- TaPbS2 (11-20) surface [No. 194], 6.8-Å-thick slab: PET-OMAD-S (machine-learned potential) surface energy per unit area 1.08 J m⁻²
- TiNbC2 [R-3m], (11-20) surface, 7.7 Å film: PET-OMAD-S (machine-learned potential) surface energy per unit area 3.65 J m⁻²
- In6As5Sb (010) surface [No. 8], 6.5-Å-thick slab: PBEsol surface energy per unit area 0.58 J m⁻²
- HfZr2N3 (001) surface [No. 139], 13.6-Å-thick slab: PBE (remark: doubtful: it includes the strain energy of another functional's geometry) surface energy per unit area 1.52 J m⁻²
- lithium bismuthate (11-20) surface [No. 167], 8.1-Å-thick slab: SevenNet-0+D3(BJ) (machine-learned potential) surface energy per unit area 1.25 J m⁻²
- CuZnS2 (11-20) surface [No. 156], 7.5-Å-thick slab: PBE surface energy per unit area 0.39 J m⁻²
- TaWSi4 (010) surface [No. 65], 15.9-Å-thick slab: PBE (remark: doubtful: it includes the strain energy of another functional's geometry) surface energy per unit area 2.28 J m⁻²
- InGa2AsSb2 [P3m1], (11-20) surface, 8.8 Å film: r2SCAN (remark: doubtful: it includes the strain energy of another functional's geometry) surface energy per unit area 0.43 J m⁻²
- bcc columbium (110) surface, 4.6-Å-thick slab: EAM (force field) surface energy per unit area 1.96 J m⁻² [observed: Nb (Im-3m): mean surface energy 2.21 J/m² (at melting point, in vacuum, zero creep)]
- Sc2InY2N5 (010) surface [No. 71], 9.3-Å-thick slab: PET-MAD-S 1.6 (machine-learned potential) surface energy per unit area 1.15 J m⁻²
- ZrTiN2 [R-3m], (11-20) surface, 6.2 Å film: PBEsol surface energy per unit area 2.89 J m⁻²
- Mg2CdZnO4 (010) surface [No. 8], 5.1-Å-thick slab: MACE-MPA-0 (machine-learned potential) surface energy per unit area 1.03 J m⁻²
- Ga2AlPSb2 (11-20) surface [No. 156], 6.3-Å-thick slab: PBE (remark: doubtful: it includes the strain energy of another functional's geometry) surface energy per unit area 0.51 J m⁻²
- ZrVC2 [R-3m], (11-20) surface, 4.7 Å film: LDA (remark: doubtful: it includes the strain energy of another functional's geometry) surface energy per unit area 3.47 J m⁻²
- Nb2AsP (010) surface [No. 44], 6.8-Å-thick slab: PBEsol surface energy per unit area 2.68 J m⁻²
- Ga2NAs (11-20) surface [No. 156], 7.2-Å-thick slab: PBEsol surface energy per unit area 0.18 J m⁻²
- orthorhombic molybdenum hemicarbide (010) surface, 9.0-Å-thick slab: LDA (VWN) (remark: doubtful: it includes the strain energy of another functional's geometry) surface energy per unit area 3.53 J m⁻²
- NbWO4 (010) surface [No. 65], 3.5-Å-thick slab: PBEsol surface energy per unit area 1.44 J m⁻²
- hafnium(IV) oxide (101) surface [No. 137], 8.8-Å-thick slab: PBE (remark: doubtful: it includes the strain energy of another functional's geometry) surface energy per unit area 1.02 J m⁻²
- Li3Au (110) surface [No. 225], 11.0-Å-thick slab: MACE-MPA-0 (machine-learned potential) surface energy per unit area 0.54 J m⁻²
- hafnium zirconate (100) surface [No. 4], 5.0-Å-thick slab: PBEsol surface energy per unit area 1.70 J m⁻²
- Ga2AlN3 (010) surface [No. 44], 9.5-Å-thick slab: PBEsol surface energy per unit area 1.95 J m⁻²
- VRuN [I-4m2], (100) surface, 8.1 Å film: MACE-MPA-0 (machine-learned potential) surface energy per unit area 1.35 J m⁻²
- rock salt zirconium(III) nitride (001) surface, 6.9-Å-thick slab: RPBE surface energy per unit area 1.30 J m⁻²
- Cd2Zn2Se3Te (010) surface [No. 8], 6.3-Å-thick slab: PBEsol surface energy per unit area 0.28 J m⁻²
- corundum-type dititanium trioxide (0001) surface [No. 167], 6.9-Å-thick slab: SevenNet-0 (machine-learned potential) surface energy per unit area 1.15 J m⁻²
- B-ditantalum pentoxide (001) surface [No. 15], 5.4-Å-thick slab: r2SCAN surface energy per unit area 1.74 J m⁻²
- HfSnO4 (010) surface [No. 65], 6.9-Å-thick slab: MACE-MPA-0 (machine-learned potential) surface energy per unit area 0.92 J m⁻²
- AlBN2 (11-20) surface [No. 156], 10.0-Å-thick slab: LDA (remark: doubtful: it includes the strain energy of another functional's geometry) surface energy per unit area 1.14 J m⁻²
- silicon(IV) oxide (010) surface [No. 9], 4.4-Å-thick slab: PBEsol surface energy per unit area 0.57 J m⁻² [observed: SiO2 (amorphous): mean surface energy 0.27 J/m² (surface enthalpy)]
- MoPt2-type VNi2 (001) surface, 7.4-Å-thick slab: PBEsol (remark: doubtful: it includes the strain energy of another functional's geometry) surface energy per unit area 3.11 J m⁻²
- LuAl3 (0001) surface [No. 194], 6.9-Å-thick slab: r2SCAN surface energy per unit area 1.29 J m⁻²